amorphous As31Ge16Se53 | r²SCAN+rVV10 (remark: a learned potential made the glass) | harmonic heat capacity (500 K): 0.319 J/(g K) | harmonic heat capacity (600 K): 0.321 J/(g K)
amorphous Fe79B14Co7 | r²SCAN (remark: a learned potential made the glass; some cells are partly ordered) | harmonic heat capacity (500 K): 0.479 J/(g K) | harmonic heat capacity (600 K): 0.486 J/(g K)
amorphous Ti30.6Mg4.2O65.3 | r²SCAN+rVV10 (remark: a learned potential made the glass) | harmonic heat capacity (100 K): 0.242 J/(g K) | harmonic heat capacity (150 K): 0.401 J/(g K) | harmonic heat capacity (200 K): 0.528 J/(g K) | harmonic heat capacity (250 K): 0.624 J/(g K) | harmonic heat capacity (300 K): 0.695 J/(g K) | harmonic heat capacity (400 K): 0.787 J/(g K)
amorphous C58H42 at 2.461 g/cm³ | r²SCAN+rVV10 (remark: a learned potential made the glass; the glass is under strong stress) | harmonic heat capacity (500 K): 1.55 J/(g K) | harmonic heat capacity (600 K): 1.83 J/(g K)
amorphous germanium-antimony-tellurium-sulfur (33 at.% Ge, 26 at.% Sb, 30 at.% Te and 11 at.% S) | r²SCAN+rVV10 (remark: a learned potential made the glass) | harmonic heat capacity (500 K): 0.252 J/(g K) | harmonic heat capacity (600 K): 0.253 J/(g K)
amorphous Ta16.6Ga8.3Ti7O68.1 | r²SCAN+rVV10 (remark: a learned potential made the glass) | harmonic heat capacity (100 K): 0.154 J/(g K) | harmonic heat capacity (150 K): 0.230 J/(g K) | harmonic heat capacity (200 K): 0.288 J/(g K) | harmonic heat capacity (250 K): 0.333 J/(g K) | harmonic heat capacity (300 K): 0.366 J/(g K) | harmonic heat capacity (400 K): 0.411 J/(g K)
molybdenum-nickel-cobalt glass (55 at.% Mo, 34 at.% Ni and 11 at.% Co) | r²SCAN (remark: a learned potential made the glass; some cells are partly ordered) | harmonic heat capacity (100 K): 0.190 J/(g K) | harmonic heat capacity (150 K): 0.245 J/(g K) | harmonic heat capacity (200 K): 0.272 J/(g K) | harmonic heat capacity (250 K): 0.286 J/(g K) | harmonic heat capacity (300 K): 0.294 J/(g K) | harmonic heat capacity (400 K): 0.303 J/(g K)
amorphous Si28.2Y6.2O65.6 | r²SCAN+rVV10 (remark: a learned potential made the glass) | harmonic heat capacity (100 K): 0.246 J/(g K) | harmonic heat capacity (150 K): 0.378 J/(g K) | harmonic heat capacity (200 K): 0.487 J/(g K) | harmonic heat capacity (250 K): 0.576 J/(g K) | harmonic heat capacity (300 K): 0.650 J/(g K) | harmonic heat capacity (400 K): 0.762 J/(g K)
amorphous Ba17.8Al15.1Si8.2B4.6O35.9N18.5 | r²SCAN+rVV10 (remark: a learned potential made the glass) | harmonic heat capacity (100 K): 0.201 J/(g K) | harmonic heat capacity (150 K): 0.281 J/(g K) | harmonic heat capacity (200 K): 0.346 J/(g K) | harmonic heat capacity (250 K): 0.397 J/(g K) | harmonic heat capacity (300 K): 0.438 J/(g K) | harmonic heat capacity (400 K): 0.496 J/(g K)
amorphous arsenic-selenium (21 at.% As and 79 at.% Se) | r²SCAN+rVV10 (remark: a learned potential made the glass) | harmonic heat capacity (500 K): 0.314 J/(g K) | harmonic heat capacity (600 K): 0.315 J/(g K)
amorphous Si2Te3 | r²SCAN+rVV10 (remark: a learned potential made the glass) | harmonic heat capacity (100 K): 0.176 J/(g K) | harmonic heat capacity (150 K): 0.213 J/(g K) | harmonic heat capacity (200 K): 0.236 J/(g K) | harmonic heat capacity (250 K): 0.250 J/(g K) | harmonic heat capacity (300 K): 0.259 J/(g K) | harmonic heat capacity (400 K): 0.269 J/(g K)
amorphous Zr65Ba19Ti16 oxide | r²SCAN+rVV10 (remark: a learned potential made the glass) | harmonic heat capacity (500 K): 0.518 J/(g K) | harmonic heat capacity (600 K): 0.534 J/(g K)
amorphous Al31.2W5.5O63.3 | r²SCAN+rVV10 (remark: a learned potential made the glass) | harmonic heat capacity (100 K): 0.184 J/(g K) | harmonic heat capacity (150 K): 0.307 J/(g K) | harmonic heat capacity (200 K): 0.414 J/(g K) | harmonic heat capacity (250 K): 0.502 J/(g K) | harmonic heat capacity (300 K): 0.572 J/(g K) | harmonic heat capacity (400 K): 0.668 J/(g K)
amorphous Sb25Se44S31 | r²SCAN+rVV10 (remark: a learned potential made the glass) | harmonic heat capacity (100 K): 0.227 J/(g K) | harmonic heat capacity (150 K): 0.270 J/(g K) | harmonic heat capacity (200 K): 0.292 J/(g K) | harmonic heat capacity (250 K): 0.305 J/(g K) | harmonic heat capacity (300 K): 0.312 J/(g K) | harmonic heat capacity (400 K): 0.320 J/(g K)
amorphous Si41.6O8.8N49.6 | r²SCAN+rVV10 (remark: a learned potential made the glass) | harmonic heat capacity (500 K): 0.956 J/(g K) | harmonic heat capacity (600 K): 1.03 J/(g K)
amorphous In64Hf19Si17 oxide | r²SCAN+rVV10 (remark: a learned potential made the glass) | harmonic heat capacity (500 K): 0.425 J/(g K) | harmonic heat capacity (600 K): 0.440 J/(g K)